Computed values

r²SCAN+rVV10 gives a top Al atom (originally bonded to 3 O) carrying 2 CH3COO (the surface has 2 H on its O atoms) on unmodified α-Al2O3(0001) surface (1.37 nm² slab cell) a Bader charge q of the aluminum atom of 2.61 e, a total ligand charge by Bader partitioning of -1.77 e, an outward shift of the Al atom of 1.09 angstrom, a bond length from the Al atom to its nearest bonded surface atom of 1.81 angstrom and a remaining back-bond count of the Al atom to the surface of 4.